Simulation summary

* reduced-density amorphous InGaZnO₄ (ρ = 5.53 g cm⁻³), O atom (bonded to 1 In, 1 Ga and 1 Zn; 2.92 Å from the defect) at an O vacancy (charge +2; the missing O was bonded to 2 In, 1 Ga and 1 Zn; nearest metals Zn at 2.2 Å, In at 2.5 Å, In at 2.6 Å, Ga at 3.0 Å and Ga at 3.3 Å): r2SCAN (remark: such values missed their lab check; a learned potential made the glass; includes a lasting rearrangement of the glass) ¹⁷O quadrupolar coupling constant C_Q 5.54 MHz, η_Q 0.33